First-principles data

- CuI adsorbed on Al-terminated θ-CuAl2(001) precovered with 21.9 Cu per nm², 1.46 nm² cell: rev-vdW-DF2 (remark: this method missed its lab check on clean surfaces; the surface itself rearranges; the layer rearranges into a lower form than its reference; an adsorbed state may be short-lived; it may split as it lands; the layer has a lower arrangement that the search missed; the layer is metastable) E_ads (negative if bound) -3.36 eV
- Ti(OiPr)4 adsorbed on fluorinated monoclinic ZrO2(-111), with 18.0 F per nm², molecularly adsorbed at 0.56 per nm²: ωB97M-V//r2SCAN+rVV10 (remark: not checked against measurements; the surface is metastable, as it has a lower form; a bond of the surface opens) adsorption energy E_ads (negative = exothermic) -2.51 eV
- EtSH adsorbed on AlN(0001), with three F for every four top Al atoms, molecularly adsorbed at 1.00 per nm²: rev-vdW-DF2//r2SCAN+rVV10 (remark: not checked against measurements; the slab has an unscreened polarization field; a bond of the surface opens) adsorption energy E_ads (negative = exothermic) -1.75 eV
- NH3 on Mo(110) in the presence of preadsorbed acac (2.3 ligands/nm²), 1.75 nm² cell, acac: acetylacetonate: rev-vdW-DF2 (remark: this method missed its lab check on clean surfaces; the layer has a lower arrangement that the search missed) E_ads (negative if bound) -1.06 eV
- ZrCp(NMe2)3 adsorbed on hydroxylated β-Ga2O3(010), with 5.8 terminal OH and 5.8 bridging OH per nm², coverage 0.73 per nm², intact: rev-vdW-DF2//r2SCAN+rVV10 (remark: not checked against measurements) adsorption energy E_ads (negative = exothermic) -1.09 eV
- TiCpCl3 adsorbed on Si-terminated C54-TiSi2(111) precovered with 8.8 Si per nm², 1.82 nm² cell: r2SCAN+rVV10//rev-vdW-DF2 (remark: the same calculation in rev-vdW-DF2 missed its lab check on clean surfaces; the search may have missed a lower arrangement of the layer) E_ads (negative if bound) -0.68 eV
- HCOOH on Rh(211) in the presence of preadsorbed Cp (1.7 × 10¹⁴ cm⁻²), slab cell with a surface area of 1.78 nm²: optB88-vdW//rev-vdW-DF2 (remark: the same calculation in rev-vdW-DF2 missed its lab check on clean surfaces; the search may have missed a lower arrangement of the layer) E_ads (negative if bound) -1.03 eV
- CH3CCH adsorbed on Al-terminated Ni2Al3(10-11): r2SCAN+rVV10//rev-vdW-DF2 (remark: the same calculation in rev-vdW-DF2 missed its lab check) E_ads (negative if bound) -2.80 eV, formation energy (reference species: CH4(g), H2(g)) 2.51 eV
- SF6/hydroxylated bixbyite Y2O3(111), bridging OH density 3.1 nm⁻², molecularly adsorbed at 0.52 per nm²: HSE06-D3//r2SCAN+rVV10 (remark: not checked against measurements; at best metastable, as a reacted form is lower in r2SCAN+rVV10) adsorption energy E_ads (negative = exothermic) -0.42 eV
- MgCp2 adsorbed on a free monolayer of WS2, molecularly adsorbed at 0.72 per nm²: RPBE-D3//r2SCAN+rVV10 (remark: not checked against measurements) adsorption energy E_ads (negative = exothermic) -0.50 eV
- WF6 adsorbed on hydroxylated MgO(111), with 13.1 bridging OH per nm², coverage 1.09 per nm², intact: HSE06-D3//r2SCAN+rVV10 (remark: not checked against measurements; at best metastable, as a reacted form is lower in r2SCAN+rVV10; a bond of the surface opens) adsorption energy E_ads (negative = exothermic) -2.00 eV
- SiCl4(ads) on Si-terminated t-WSi2(112) (O precoverage = 2.4 nm⁻²), slab cell with a surface area of 1.24 nm²: optB88-vdW//rev-vdW-DF2 (remark: the same calculation in rev-vdW-DF2 missed its lab check on clean surfaces; the layer rearranges into a lower form than its reference) E_ads (negative if bound) -0.56 eV, shift in adsorption energy vs. the clean surface (positive if weaker) -0.04 eV